We ran r²SCAN on HSE06 geometries on the O vacancy next to substitutional C on the O site in monoclinic hafnia in P21/c, #14 (charge -1, spin 1/2, on the O site with 4 Hf at a mean 2.20 Å and the O site with 3 Hf at a mean 2.08 Å, about C1 symmetry, nucleus: Hf with 6 O at 2.03 to 2.24 Å, with the most spin) (remark: hardly checked against measurements for such a metal; the orbital term is left out, and may be large; the isotropic part lacks core polarization) and found that its isotropic ¹⁷⁷Hf hyperfine coupling a is 226 MHz and its axial ¹⁷⁷Hf hyperfine coupling b (A∥ = a + 2b) is 13.6 MHz.